Calculated properties

crystal & space group & case & method & remark & result \\
\hline
tetragonal TiCo2Ni3Al4 intermetallic & P4mm & Zn at the Al position (ZnAl) (site 3 of 4), 1 in 16 & GGA-PBEsol & - & density of states within about 0.4 eV of the Fermi energy 0.669 states/eV per atom \\
tetragonal silver copper chloride (AgCu2Cl4) & P-42m & Hg at the Cu position (HgCu), 1 in 8 & HSE & doubtful: the cells may be in different spin or electronic states, so their differences needn't come from the stated change & density of states within about 0.4 eV of the Fermi energy 0.147 states/eV per atom; spin polarization near the Fermi level -77.69 %; largest on-site spin moment 0.580 μ_B \\
tetragonal TaCoAl5 intermetallic & P4/mmm & neutral Ta vacancy defect (VTa), 28-atom cell & HSE12s & - & density of states within about 0.4 eV of the Fermi energy 0.293 states/eV per atom \\
Hf6C3O2 & C2/m & - & r²SCAN+rVV10 & - & density of states within about 0.4 eV of the Fermi energy 0.269 states/eV per atom \\
tetragonal TaIr2Ga intermetallic & P4/mmm & neutral Ta vacancy defect (VTa), 32-atom cell & r²SCAN & - & density of states within about 0.4 eV of the Fermi energy 0.402 states/eV per atom \\
trigonal Pt4S3Te5 & P3m1 & - & HSE06+D3(BJ) & - & density of states within about 0.4 eV of the Fermi energy 0.258 states/eV per atom \\
tetragonal SrZn3Ga intermetallic & I4mm & - & HSE & - & density of states within about 0.4 eV of the Fermi energy 0.373 states/eV per atom \\
cubic Laves phase LaAl2 & Fd-3m & neutral La vacancy defect (VLa), 24-atom cell & optB88-vdW & - & density of states within about 0.4 eV of the Fermi energy 0.570 states/eV per atom \\
Ta2AlC MAX phase & P63/mmc & Sb at the Ta position (SbTa), 1 in 16 & HSE12s & - & density of states within about 0.4 eV of the Fermi energy 0.294 states/eV per atom \\
ScZr2Al & P4/mmm & - & LDA & - & density of states within about 0.4 eV of the Fermi energy 0.982 states/eV per atom \\
tetragonal YCoAl5 intermetallic & P4/mmm & Fe at the Co position (FeCo), 16.7% Fe & rVV10 & - & density of states within about 0.4 eV of the Fermi energy 0.325 states/eV per atom \\
rock-salt NbC & - & Al at the Nb position (AlNb), 1 in 27 & SOGGA & - & density of states within about 0.4 eV of the Fermi energy 0.355 states/eV per atom \\
triclinic Sc5Co intermetallic & P-1 & - & WC & - & density of states within about 0.4 eV of the Fermi energy 1.295 states/eV per atom \\
orthorhombic Mg4La2PdAu intermetallic & Amm2 & Pt at the Au position (PtAu), 1 in 4 & OFR2 & - & density of states within about 0.4 eV of the Fermi energy 0.609 states/eV per atom \\
trigonal strontium titanium aluminum oxide (Sr3Ti2AlO9) & P-3m1 & neutral Ti vacancy defect (VTi), 45-atom cell & BEEF-vdW & - & density of states within about 0.4 eV of the Fermi energy 0.675 states/eV per atom \\
hexagonal gold gallium antimonide (Au2Ga2Sb) & P63/mmc & - & WC & - & density of states within about 0.4 eV of the Fermi energy 0.359 states/eV per atom \\
L12 MnPt3 & Pm-3m & Pd at the Pt position (PdPt), 1 in 24 & r²SCAN-L & - & density of states within about 0.4 eV of the Fermi energy 0.788 states/eV per atom; spin polarization near the Fermi level 22.59 %; total spin magnetic moment of the cell 34.35 μ_B; largest on-site spin moment 3.863 μ_B \\
hexagonal niobium telluride (Nb3Te4) & P63/m & - & HSEsol & - & density of states within about 0.4 eV of the Fermi energy 0.289 states/eV per atom \\
hexagonal Sc3Pd2Zn3 intermetallic & P-62m & neutral Zn self-interstitial (Zn_i), 24-atom cell & HSE & - & density of states within about 0.4 eV of the Fermi energy 0.472 states/eV per atom \\
trigonal RuCo intermetallic & P3m1 & - & MN15-L & doubtful & density of states within about 0.4 eV of the Fermi energy 0.939 states/eV per atom; spin polarization near the Fermi level -4.57 %; largest on-site spin moment 2.090 μ_B \\
monoclinic Zr8C4O3 & C2/m & neutral Zr vacancy defect (VZr) (next to 3 C and 2 O), 30-atom cell & GAM & - & density of states within about 0.4 eV of the Fermi energy 0.308 states/eV per atom \\
La2AsSe & R-3m & - & GGA-PBEsol & - & density of states within about 0.4 eV of the Fermi energy 0.410 states/eV per atom \\
B2 YIn & - & Zr at the Y position (ZrY), 1 in 16 & HSEsol & - & density of states within about 0.4 eV of the Fermi energy 0.484 states/eV per atom \\
hexagonal ScRuGa intermetallic & P-62m & neutral Sc vacancy defect (VSc), 27-atom cell & HSE & - & density of states within about 0.4 eV of the Fermi energy 0.388 states/eV per atom \\